## Rh2FeGa [P4/mmm]
DFT (r2SCAN) results
volume scaling exponent of the magnetic moment: 0.41
bulk modulus: 214 GPa

## Ba2YTi3O8 [P4/mmm]
r²SCAN+U results
volume scaling exponent of the magnetic moment: 4.01
bulk modulus: 132 GPa

## orthorhombic SnMg5Sc6 [Cmmm]
DFT (r2SCAN) results
volume scaling exponent of the magnetic moment: 1.08
bulk modulus: 56.1 GPa

## orthorhombic Ga3Fe5Si2 [Cmcm]
DFT (r2SCAN) results
volume scaling exponent of the magnetic moment: 0.99
bulk modulus: 130 GPa